non-crystalline In-Zn oxide of metal composition In:Zn = 1:2, Zn atom (bonded to 5 O at 2.04 to 2.25 Å), quenched structure 7, no defects; LAK on r²SCAN geometries (remark: such values missed their lab check; a learned potential made the glass); nuclear quadrupole coupling constant C_Q of ⁶⁷Zn 13.5 MHz
non-crystalline In–Ga–Zn oxide with [In]:[Ga]:[Zn] = 2:1:3, Zn atom (bonded to 4 O; 3.25 Å from the defect) at an O vacancy (charge 0; the missing O was bonded to 3 In and 1 Zn; nearest metals In at 2.2 Å, In at 2.3 Å, Zn at 2.4 Å, Zn at 3.2 Å and Zn at 3.2 Å); LAK on r²SCAN geometries (remark: such values missed their lab check; a learned potential made the glass; it may ionize in a larger cell; includes a lasting rearrangement of the glass; the sign means little, as η is near 1); nuclear quadrupole coupling constant C_Q of ⁶⁷Zn 20.3 MHz